Calculated properties

MFM capacitor at 0 V (ferroelectric: Pca21 Hf0.5Zr0.5O2 (111), both electrodes: Rh (111)), 6 cation planes thick, ordered alloy, fcc Rh strained to fit the film, abrupt single-domain model, polarization counted from cubic fluorite, with 1/2 F added for each outermost cation at its top interface, at the bottom electrode by RPBE on r2SCAN+rVV10 geometries (remark: the same calculation in r2SCAN+rVV10 missed its lab check; rough, as the potential in the film isn't linear; includes any change in the interface's bonding) -> change in electron Schottky barrier height on polarization reversal (P away from minus toward the electrode) 0.04 eV
amorphous Ga-Zn oxide (Ga:Zn = 1:1), O atom (of those within 4 Å) whose 1s level changes most at an O vacancy holding one H (charge +1) by HSE06 on r2SCAN geometries (remark: such values missed their lab check; a learned potential made the glass; some sites include a lasting rearrangement of the glass) -> unsigned ¹⁷O QCC (C_Q), avg. of 24 sites 4.63 MHz, minimum absolute nuclear quadrupole coupling constant C_Q of oxygen-17 among 24 sites 1.90 MHz, max abs(C_Q) of ¹⁷O over 24 sites 6.38 MHz, variability (1 SD) in the magnitude of the ¹⁷O QCC (C_Q) across 24 sites 1.52 MHz, ¹⁷O C_Q magnitude (mean of the 9 sites with 2 Ga and 1 Zn neighbors) 5.69 MHz, ¹⁷O C_Q magnitude (mean of the 6 sites with 2 Ga and 2 Zn neighbors) 2.34 MHz
tungsten carbide (space group P-6m2, #187), interstitial antimony diffusion by PBEsol on r2SCAN geometries (remark: not checked against measurements) -> migration barrier within the (001) plane 4.36 eV, upper limit on the migration energy for diffusion in all three dimensions 6.18 eV, formation energy of the highest transition state for Sb migration, referenced to bulk Sb 17.15 eV
bare (0001)-oriented β-Si3N4 surface, surface N atom (bonded to 2 Si, and to Si of the adsorbate; 0.2 Å below the adsorbate-free surface's top heavy atom) beside intact adsorbed SiH2(NHtBu)2, coverage 0.67 per nm² by r2SCAN ΔSCF on r2SCAN+rVV10 geometries (remark: its lab check passed, but had no case like this; the surface is metastable, as it has a lower form; partly dissociated, with a bond stretched by over 18%; at best metastable, as a reacted form is lower) -> N 1s BE (vs. E_vac of the adsorbate-free surface, one-point calibration to experiment) 402.91 eV, N 1s chemical shift referenced to the substrate's own N 1s line 0.27 eV, initial-state term of ΔE_B(N 1s) relative to the substrate line 0.18 eV, screening component of the substrate-referenced nitrogen 1s binding-energy shift 0.09 eV
wurtzite aluminum nitride (space group P63mc, #186), (Zn_{Al}–V_{N}) defect complex, charge +1, spin 1/2, about Cs symmetry, nucleus: Al with 3 N at 1.84 to 1.85 Å, with the most spin, mean of 2 alike by r2SCAN on HSE06 geometries (remark: the isotropic part lacks core polarization) -> isotropic component of the aluminum-27 hyperfine interaction 84.8 MHz, b(²⁷Al) = (A_∥ − A_iso)/2 13.8 MHz
V_N–2H complex near the Al2O3/GaN(0001) interface, 6.2 Å into the GaN from interface 2, the N face, (000-1), of GaN against Al2O3 by TASK (remark: one site in one model; one charge is only metastable; the same calculation in HSE06 missed its lab check) -> trap energy E_T − E_V for the +2/+1 transition, with respect to the GaN valence band -0.73 eV
Ruddlesden-Popper Sr5Ti4O13 with 4 Ca for Sr in 2 formula units, lowest arrangement found, stress-free, space group C2221, the ideal Ruddlesden-Popper cell's axes a ≤ b, single domain at 0 K and fixed strain by LDA (remark: the same calculation in r2SCAN+rVV10 missed its lab check) -> dielectric constant along b between fields of ±1 MV/cm 129, change in polarization along b on applying 1 MV/cm 11.32 μC cm⁻², charged energy density for a b-axis field of 1 MV/cm 4.93 J/cm³
the reaction Mo(PhMe)2(g) + 3 H2(g) → Mo(s) + PhMe(g) + 7/2 C2H4(g) by ωB97M(2) with measured sublimation enthalpies (remark: the same calculation in ωB97M-V missed its lab check) -> reaction enthalpy ΔH at T = 298 K 0.30 eV
thermally activated ALD of Ir on the (111) face of iridium by dosing bis(ethene)(cyclopentadienyl)iridium, then O2 and finally H2 in each cycle, doses: 10 Pa for 2 s then 100 Pa for 10 s then 100 Pa for 10 s, with 5 s purges by a mean-field microkinetic model on optB88-vdW//rev-vdW-DF2 (worse than guessing on published processes) (remark: this model missed its lab check; the model has no sink for the precursor's carbon, so any that stays limits growth; no growth of Ir; that may be false, as this functional puts deposition too far uphill) -> net Ir GPC at 100 °C 0.034 atoms/nm²
pristine wurtzite ZnO(10-10), Ti atom (in C9H21O3Ti; bonded to 3 O, and to 2 O and Zn of the surface) of the adsorbed product of the step Ti(OiPr)4 → Ti(OiPr)3* + OiPr*, coverage 0.75 per nm² by r2SCAN ΔSCF on r2SCAN+rVV10 geometries (remark: its lab check passed, but had no case like this; its calibration, in a metal, may not carry over; the product may have lower forms; less sure, as electrons probably drifted into a level that the hole pulls down; less sure for a transition metal in a compound) -> Ti 2p3/2 BE (vs. E_vac of the adsorbate-free surface, one-point calibration to experiment) 462.88 eV
reaction ZrCl4* + AlI3* → AlClI3* + ZrCl3* on D0₂₃-structured ZrAl3(110) with Al termination by rev-vdW-DF2 (remark: a lower path, on which other bonds change too, may exist; a much lower path may exist; further bonds break past the saddle) -> r(Zr···Cl) of the scissile bond in the transition structure 4.35 angstrom, transition-state Cl–Al distance for the bond being formed 2.86 angstrom, modulus of the imaginary harmonic frequency of the transition structure on a rigid slab 68 1/cm, q_Bader(ads) at the TS -2.42 e, ZPE correction to E_a,fwd -0.02 eV
nickel monosilicide (space group Pnma, #62), O_Ni–O_Ni pair (both O atoms off-center), MnP type structure, 96-site supercell, 2.31 Å apart, on lattice sites 2.65 Å apart, sharing 1 host neighbour, each O beside 3 Si by RPBE on rescaled r2SCAN geometries (remark: not checked against measurements; may include binding to the vacancy beside O) -> binding energy E_b (positive values indicate an attractive interaction) 1.348 eV
an adatom of Ti on free-standing monolayer WS2 (2H) under 2% biaxial compression by r2SCAN+rVV10 (remark: the same atoms are lower as another defect; not checked against measurements) -> binding energy of the free neutral atom to the sheet (positive if bound) 1.84 eV
β-Ga2O3 (space group C2/m) doped with 1.6×10²¹ cm⁻³ V (4.17% substitution on the Ga sublattice), periodic array of neutral dopants, site beside 6 O, at the undoped r2SCAN lattice, site symmetry m, no spin-orbit coupling by r2SCAN (remark: not checked against measurements) -> theoretical average energy of the next-to-lowest majority-spin dopant-induced band in the gap, from the valence band edge 2.30 eV, theoretical second-lowest majority-spin in-gap impurity band bottom above the VBM 2.28 eV, theoretical upper edge of the second-lowest majority-channel impurity band within the gap, above the valence-band edge 2.33 eV, filling of the second-lowest majority-spin impurity band in the gap 100 %, second-lowest majority-spin in-gap impurity-band weight on V 84 %, weight of the second-lowest majority-spin in-gap impurity band on the atoms neighboring V 9 %
β-Ga2O3 (space group C2/m), Cd on Ga's site, charge 0, spin 1/2, on the Ga site with 6 O at a mean 2.00 Å, about C1 symmetry, nucleus: Ga with 6 O at 1.94 to 2.03 Å, 2.02 Å from the atom with the most spin by PBEsol on HSE06 geometries (remark: the isotropic part lacks core polarization) -> Fermi contact term for ⁶⁹Ga -35.0 MHz, axial hyperfine coupling constant b of ⁶⁹Ga (with A∥ = a + 2b) 0.09 MHz
elementary step cyclo[CH(SiH)CHCHCHCH]* → cyclo[CH(Si)CHCHCHCH]* + H* on C54-type TiSi2(131) with mixed Si/Ti termination (lattice setting a < b < c) by RPBE//rev-vdW-DF2 -> activation barrier relative to the adsorbed reactant 0.30 eV
MgZnO2 (Pmc21) with 6.25% of the Mg sites occupied by Si (1.3×10²¹ cm⁻³), ordered alloy, periodic array of neutral dopants, at the undoped r2SCAN lattice, no spin-orbit coupling by r2SCAN (remark: not checked against measurements) -> valence-band shift ΔE_v relative to the undoped crystal, aligned at the host cores -0.067 eV, spectral weight P_Km(k) of the valence band edge state 87 %, Si share of the VB edge 0.1 %, dopant-induced CB edge shift (host-core reference) -0.196 eV, spectral weight retained by the conduction band edge 96 %, Si-projected weight of the conduction-band edge 1.3 %
diamond cubic Si (space group Fd-3m), Ga on Si's site next to S on Si's site, charge 0, spin 1/2, about C3v symmetry, nucleus: Si with 4 Si at 2.36 Å, 5.88 Å from the atom with the most spin, mean of 3 alike by HSE06 (remark: probably depends on the cell's size; the isotropic part lacks core polarization) -> ²⁹Si isotropic hf coupling (A_xx + A_yy + A_zz)/3 -16.5 MHz, A_dip(²⁹Si) (A∥ = A_iso + 2A_dip) -0.27 MHz
amorphous InGaZnO4, In atom (bonded to 4 O and 1 H; to 6 O without the defect; 1.91 Å from the defect) at an O vacancy with one H 4.0 Å away (charge -1; as H on metal; the missing O was bonded to 1 In, 1 Ga and 1 Zn; the metals nearest to the vacant site are Ga at 1.4 Å, In at 1.7 Å, Zn at 2.2 Å, Zn at 3.3 Å and In at 3.5 Å) by LAK on r2SCAN geometries (remark: such values missed their lab check, which had only other elements; a learned potential made the glass; metals trap two of the electrons, and in HSE06 such forms are almost never as stable as charge +1) -> indium-115 quadrupolar coupling C_Q 120 MHz
an O vacancy with 2 N in place of 2 O beside it near the interface of amorphous Al2O3 on β-Ga2O3(-201), 1.1 Å into the β-Ga2O3 from interface 1 by r2SCAN (remark: one site in one model; the same calculation in HSE06 missed its lab check) -> defect transition energy (0/-2) measured upward from the top of the β-Ga2O3 valence band 2.32 eV
hafnium oxide, struck O lattice atom, monoclinic baddeleyite structure, axes a < b < c, β = 99°, bonded to 3 Hf, 192-atom cell at 0 K, kicked along [-0.48 0.21 1], 46° from pointing at a bonded neighbour, on a line that passes 1.1 Å from the O atom 2.5 Å ahead, one trajectory after a recoil of 88.7 eV by HSE06 on r2SCAN geometries (remark: not checked against measurements) -> total formation energy of the relaxed residual defects 5.19 eV
surface decomposition of SiHF2* to SiF2* + H* on the Si termination of Mo5Si3(110) by optB88-vdW//rev-vdW-DF2 (remark: not checked against measurements) -> reaction energy with each species adsorbed separately -0.03 eV
one tungsten atom adsorbed on a 1T-phase PtS2 monolayer by r2SCAN+rVV10 (remark: this method missed its lab check on barriers; the adatom is metastable, as it's lower once it enters or rearranges the surface; it may sink or react before it hops; the program warned about an electronic state; assumes that the spin changes freely along the path) -> hopping barrier along the easiest diffusion direction 0.861 eV
a bilayer of BiTeCl (Cl-Bi-Te from the bottom) on BiTeCl (Te-Bi-Cl from the bottom) sliding from AbC AbC to AbC BcA stacking, sites lettered from the bottom, anions in capitals by optB86b-vdW (remark: not checked against measurements) -> lattice constant (fixed at the monolayer value) 4.236 angstrom
atomic O on the Si/Ti-terminated Ti5Si3(0001) surface, 2.1 O atoms/nm², most stable site by RPBE on rescaled rev-vdW-DF2 geometries (remark: the same calculation in rev-vdW-DF2 missed its lab check on pure metals) -> adsorption energy E_ad of oxygen with μ_O = E(H2O) − E(H2) (gas-phase molecules, E_ad < 0 exothermic) -2.70 eV
CuAu-type In0.5Ga0.5As, (C_{As}–Te_{As}) defect complex, In and Ga in alternate (001) planes (the real alloy is mostly random), charge 0 by r2SCAN (remark: such values missed their lab check; one k-point can split like atoms by about 0.3 eV) -> ΔE_B(As 3d) relative to the perfect crystal (initial state, mean of 2 atoms 3.3 Å from the defect centre) 0.01 eV, ΔE_B(As 3d) relative to the perfect crystal (initial state, mean of 2 atoms 5.2 Å from the defect centre) -0.11 eV, ΔE_B(As 3d) relative to the perfect crystal (initial state, mean of 2 atoms 5.4 Å from the defect centre) 0.10 eV, initial-state As 3d core-level binding energy shift relative to the pristine crystal for an atom 6.0 Å from the defect center -0.12 eV
beta-silicon carbide, (P_{Si}–V_{C}) defect complex, 3C polytype, charge 0, spin 1/2, about Cs symmetry, nucleus: Si with 3 C at 1.88 to 1.98 Å, 3.03 Å from the atom with the most spin, mean of 2 alike by HSE06 (remark: the isotropic part lacks core polarization) -> ²⁹Si isotropic hf coupling (A_xx + A_yy + A_zz)/3 -24.3 MHz, A_dip(²⁹Si) (A∥ = A_iso + 2A_dip) -6.71 MHz
interstitial O in amorphous In-Ga oxide (In:Ga = 1:5), at a site where it rests at charge 0 as a peroxide ion, with O bonded to Ga at 1.97 Å, Ga at 2.01 Å, and O bonded to Ga at 1.95 Å, In at 2.23 Å, Fermi level at the conduction band minimum, against ½O2 by HSE06 (remark: a learned potential made the glass; not checked against measurements, and a related check on crystals missed; a single hole may be bound too weakly; one site in one model) -> E^f (q = -1) 0.34 eV
the aqueous oxidation of the Si-Si bond of SiH(SiH3)(OH)-SiH3 (a cluster model of silicon) by ClO⁻, 3 further explicit waters, etchant at 1 mol/L, one-step oxidation by ωB97M-V/C-PCM//B3LYP-D4 (remark: this method missed its lab check) -> G_rel of the reactant complex (RC) at 25 °C, with the infinitely separated reactants set to zero 13.5 kJ mol⁻¹, Gibbs energy of the transition state relative to the separated reactants (2 Si-O bonds form, Si-Si breaks and O-Cl breaks, 25 °C) 35.8 kJ/mol, product-complex free energy at 25 °C, referenced to the free reactants -499.2 kJ mol⁻¹
Fe at the Mo(110)/β-Si3N4(0001) coincidence interface, substituting on the most compressed Mo site, one solute atom per 1.05 nm², matched at 15:2 surface cells, rotated by 19.5°, Si3N4 strained by 3.6% and 1.5% by r2SCAN (remark: not checked against measurements; an idealized interface, with no sites tried inside the Si3N4) -> solute binding energy relative to a substitutional site in bulk Mo, negative if bound 0.18 eV
HfI adsorbed on the Hf/N-terminated HfN(100) surface by rev-vdW-DF2 (remark: this method missed its lab check) -> formation energy referenced to solid Hf and gas-phase HI and H2 -0.82 eV
2H-phase WSe2 (P63/mmc) with 1% P-for-Se substitution (dopant concentration 3.2×10²⁰ cm⁻³), bulk layered crystal, periodic array of neutral dopants, at the undoped r2SCAN+rVV10 lattice, no spin-orbit coupling by TASK on r2SCAN+rVV10 geometries (remark: the same calculation in HSE06 missed its lab check) -> optical (conductivity) effective mass of holes in the c direction (undoped host, RBA, same carrier density) 0.917 mₑ, rigid-band basal-plane (⊥ c) hole optical mass of the dopant-free host at the same carrier concentration 0.777 mₑ